Crystal, Space group, Case, Functional, Result, experiment
B14As3P11, P3m1, -, r2SCAN+rVV10, modulus of elasticity in shear 166 GPa; tensile modulus 373 GPa, -
Ca4SiS2, Cmmm, -, DFT-r2SCAN, atomic volume 28.3 Å3/atom, -
Rb2TeO2F4, I4/mmm, -, r2SCAN+rVV10, bulk modulus K 22 GPa, -
Li2CdTe2, P3m1, (01-13) surface, r2SCAN+rVV10, surface formation energy 0.35 J/m^2, -
MgZrAl2, P4/mmm, (2 1 2) surface, DFT-r2SCAN, surface formation energy 1.63 J/m^2, -
X2-YSO, -, (1 1 -1) surface, DFT-r2SCAN, surface formation energy 1.28 J/m^2, -
KNdTeSe, R3m, -, r2SCAN+rVV10, atomic volume 33.6 Å3/atom, -
CaTh2N3F, R-3m, -, r2SCAN+rVV10, bulk modulus K 136 GPa, -
Si9O2N6, P21, -, DFT-r2SCAN, theoretical energy gap 2.13 eV, -
CaBe2N2, I4/mcm, (001) surface, DFT-r2SCAN, VBM depth below vacuum 2.02 eV, -
Rh2Ir7HgSn8Bi2, R-3m, -, DFT-r2SCAN, decomposition energy (negative if stable) 38 meV atom⁻¹; density of states at the Fermi energy 0.39 per eV per atom, -
Sr4Ti3GeO12, P4/mmm, (1 1 1) surface, DFT-r2SCAN, surface formation energy 1.19 J/m^2, -
Ba4Y2Cu5FeO14, Cmmm, -, DFT-r2SCAN, volumetric mass density 6.36 g/cm^3; decomposition energy (negative if stable) 21 meV atom⁻¹; E_coh 5.23 eV per atom; density of states at the Fermi energy 0.14 per eV per atom, -
gadolinium aluminate perovskite, Pnma, -, DFT-HSE06, maximum magnetic moment on an individual atom 6.87 Bohr magnetons; Js 0.00 T; energy by which FM order is favored over the best competing order -1 meV per magnetic atom, "ordered moment = 6.1 μB (for Gd, below 0.83 of the Néel temperature, neutron diffraction)"
ramsdellite-type titania, -, "(1 0 0) surface, on: cation", r2SCAN+U, E_ads(H2O) on a metal or metalloid ion -1.10 eV; E_ads(NH3) on a metal or metalloid ion -1.28 eV; adsorption energy difference (H2O minus NH3) at a metal or metalloid cation site 0.18 eV, -
ordered Ga0.5Al0.5As, P63mc, -, DFT-HSE06, theoretical energy gap 1.61 eV, -
chalcopyrite Ga0.5Al0.5P, -, -, DFT-r2SCAN, modulus of elasticity in shear 54 GPa; tensile modulus 136 GPa, -
YInSe2, R-3m, -, DD-r2SCANH with spin-orbit coupling, Eg^dir − Eg (DD-r2SCANH) 0.98 eV, -
Mg3CdS4, Cmmm, P on S's site, "the study of a defect (r2SCAN+rVV10, along one configuration coordinate)", room-temperature linewidth of the acceptor emission band 0.41 eV; defect electron-phonon coupling strength (Huang-Rhys S) 15.7, -
Li2Pt2B, P4/mbm, face: (0 0 1), DFT-r2SCAN, ⟨γ⟩_Wulff 1.29 J/m^2; relative area of the most exposed facet family in the Wulff construction 34 %; Wulff shape flatness 1.66; equilibrium crystal shape (ECS) elongation 1; sphericity of the Wulff shape 0.91; energy of formation of a 5 nm nanocrystal -0.492 eV per atom, -
Cs2BeI4, P21/m, "wavelength: 170, thickness: 100, diameter: 30, bias: 2, gap: G0W0, bands: semilocal", "G0W0 from r2SCAN, with r2SCAN's spin-orbit correction", theoretical bandgap of the photodiode absorber 6.00 eV, -
Mn5SiB2, I4/mcm, (1 1 0) surface, DFT-r2SCAN, surface formation energy 2.42 J/m^2, -
Lu4Cu3Ag, Im-3m, -, DFT-r2SCAN, volumetric mass density 10.43 g/cm^3; decomposition energy (negative if stable) 19 meV atom⁻¹; E_coh 4.25 eV per atom; density of states at the Fermi energy 0.51 per eV per atom, -
K12Hg2AsTe5, R-3m, -, r2SCAN+rVV10, modulus of elasticity in shear 6 GPa; tensile modulus 17 GPa, -
Sr7BeMn16F48, P31m, -, DFT-HSE06, theoretical energy gap 4.52 eV, -
Mo3SiB2, I-4m2, -, DFT-r2SCAN, formation energy from the elements -0.47 eV per atom, -
Ca4Ni3O10, P21/c, -, DFT-r2SCAN, formation energy from the elements -2.05 eV per atom, -
2H-silicon carbide, P63mc, -, "the study of doping limits (r2SCAN, against HSE06's band edges)", p-type doping limit above the VBM -0.64 eV; n-type doping limit below the conduction band minimum -1.16 eV, -
Mo4As3S8, P-3, -, vdW-DF-cx, volumetric mass density 4.83 g/cm^3; decomposition energy (negative if stable) 23 meV atom⁻¹, -
RaSc2Os, R-3m, -, DFT-r2SCAN, formation energy from the elements 0.10 eV per atom, -
SrCrO3, P4/mmm, -, r2SCAN+U, volumetric mass density 5.59 g/cm^3; decomposition energy (negative if stable) 32 meV atom⁻¹, -
Sr3LaAlNb4SiO14, P21, -, DD-RSH-CAM with spin-orbit coupling, theoretical energy by which the lowest direct gap exceeds the band gap with the DD-RSH-CAM functional 0.13 eV, -